DFT results

Bi2Ga2InSb (space group P3m1), (0001)-plane biaxial strain: +1.5% / DFT-r2SCAN / relative change in the (0001) interplanar spacing: -0.855 %
Cu4In3O8Sc (space group C2/m) / DFT-PBE / mean atomic volume: 13.9 Å³ per atom
NbS8Ta3 (space group Pmm2), (010)-plane biaxial strain: +1% / optB88-vdW (remark: doubtful) / density of states within about 0.4 eV of the Fermi energy: 0.637 states/eV per atom
Sn2S3Se (space group Cm), +0.75% biaxial strain in the (100) plane / PBE+D3 / energy relative to the unstrained structure: 1.081 meV per atom / mean in-plane stress (negative in compression): 0.974 GPa
Al2As4BIn (space group Pm) / PET-MAD-S 1.6 (machine-learned potential) (remark: without LO-TO splitting) / maximum zone-center phonon frequency (no LO-TO splitting): 565 cm^-1
AlRh (space group P63/mmc) / DFT-PBE (remark: doubtful) / ⟨vF⟩: 4.345 10⁵ m/s
STeW (space group R3m), R3m ordering, 55% unlike pairs / MACE-MPA-0+D3(BJ) (machine-learned potential) / mean atomic volume: 21.7 Å³ per atom
zinc-blende GaSb (space group F-43m) / DFT-PBE / mean atomic volume: 30.0 Å³ per atom